{"compound": "Ir/Co(0001) (single adatom, 3% biaxial compression)", "method": "RPBE", "closest Co separation at the energetically most favourable adsorption site [angstrom]": 2.35, "adsorption height at the most stable site, measured from the clean surface's topmost atom [angstrom]": 1.89, "QTAIM (Bader) charge at the minimum-energy site [e]": -0.41, "Hirshfeld spin moment (absolute value) of the adsorbed atom at its global-minimum adsorption site [Bohr magnetons]": 1.43, "hcp-hollow energy minus fcc-hollow energy [eV]": -0.095}
{"compound": "a single Ru adatom on two layers of pseudomorphic Co on Cu(111)", "method": "PBEsol", "remark": "the added element's arrangement is assumed", "closest Co separation at the energetically most favourable adsorption site [angstrom]": 2.30, "adsorption height at the most stable site, measured from the clean surface's topmost atom [angstrom]": 1.72, "QTAIM (Bader) charge at the minimum-energy site [e]": -0.11, "Hirshfeld spin moment (absolute value) of the adsorbed atom at its global-minimum adsorption site [Bohr magnetons]": 1.78, "hcp-hollow energy minus fcc-hollow energy [eV]": -0.083}